DFT results

Q: What does r2SCAN give for Cl diffusion along the coincidence interface of Cu(001) with TiN(001) (lattices matched 13:9 by surface cells, in-plane rotation 33.7°, TiN lattice strained to fit by 1.5% and 1.5%) (remark: this method missed its lab check; an idealized interface)?
A: The energy of the substitutional Cl above the most stable state of Cl there is 0.10 eV, the energy of the pair of substitutional Cl and a vacancy on Cu sites above the most stable state of Cl there is 0.00 eV and the energy of the Cl interstitial or interstitialcy above the most stable state of Cl there is 0.63 eV.

Q: What does rev-vdW-DF2 give for H diffusion along the coincidence interface of Rh(111) with two sheets of graphene (graphene strained by -1.6% and -1.6% to fit a 13:16 surface-cell match at 13.9° rotation) (remark: the same calculation in r2SCAN missed its lab check; an idealized interface)?
A: The activation energy including any defect formation (along [-101]) is 0.17 eV, the activation energy including any defect formation (along [1-21]) is 0.17 eV, the activation energy in the easiest direction minus the bulk's is -0.22 eV and the activation energy in the easiest direction minus the bulk's, plus the segregation energy is -0.98 eV.

Task: estimate the r2SCAN+rVV10 on rescaled rev-vdW-DF2 geometries result for interstitial fluorine just below the Si/Ti-terminated (0001) surface of Ti5Si3 (F coverage of 2.1 atoms/nm², most favorable site 2.15 to 4.3 Å beneath the surface) (remark: the same calculation in rev-vdW-DF2 missed its lab check on pure metals; the slab may have a lower magnetic state).
Answer: absorption energy (F taken from gaseous HF minus ½ H2, negative if exothermic) -1.66 eV

Q: What does HSE06 on r2SCAN geometries give for a Zn atom (bonded to 5 O; to 4 O without the defect; 2.42 Å from the defect) at interstitial H (charge -1; as a hydroxyl; nearest metals Zn at 2.3 Å, Zn at 2.4 Å, Ga at 2.5 Å, Ga at 2.6 Å and Zn at 2.7 Å) in amorphous multicomponent oxide with In, Ga and Zn cations in a mole ratio of 2:3:1 (remark: such values missed their lab check; a learned potential made the glass; metals trap two of the electrons, and in HSE06 such forms are almost never as stable as charge +1)?
A: The quadrupole coupling C_Q of ⁶⁷Zn is -11.5 MHz.

Task: estimate the r2SCAN+rVV10 result for the band of the W-C stretch of CH bonded to two C and W (mixed with the skeletal bend at CH bonded to two C and two W; skeletal bend at CH bonded to two C and W; the lower in wavenumber of 2 such; one mode per cell) at the reacting site after the step aniline → NHPh* + H* (aniline dissociates at a bond to H) on pristine W(110) (cell covering 1.1 square nanometres) (remark: such values missed their lab check in r2SCAN+rVV10; the product may have lower forms).
Answer: harmonic wavenumber 487 cm-1

Task: estimate the RPBE result for BAs (No. 216) (shear plane (111), shear direction [1-10], remaining stresses zero).
Answer: true shear stress (at 1.4% shear strain) 1.56 GPa, true shear stress (at 3.5% shear strain) 3.86 GPa, true shear stress (at 7% shear strain) 7.60 GPa, true shear stress (at 10.5% shear strain) 11.1 GPa, true shear stress (at 14% shear strain) 14.1 GPa and true shear stress (at 17.5% shear strain) 16.3 GPa

Q: What does r2SCAN with HSE06 band edges give for Bi incorporated on the C sublattice in Si2CN4 (No. 41) (remark: spin-orbit coupling matters here, and is left out; an unsure finite-size correction; the carriers may be the host's own; a charge may not be stable; the host's gap may be too narrow; this method missed its lab check)?
A: The transition level above valence band (-2/-3) is 5.14 eV and the transition level below conduction band (-2/-3) is 0.63 eV.

Q: What does HISS give for Co on Ti's site in tetragonal SrTiO3 (I4/mcm) (net spin 1 μB at charge 0 and 2 μB at charge -1, in a metastable form at charge -1) (remark: the spin is unsure; a lower electronic state was found; depends on the cell's size; may include a distortion of the host itself; such barriers missed their lab check, and real ones can be far lower)?
A: The Marcus capture barrier (electron capture at charge 0) is 0.42 eV, the classical capture barrier from the configuration-coordinate curves (hole capture at charge -1) is 0.00 eV and the Marcus capture barrier (hole capture at charge -1) is 0.00 eV.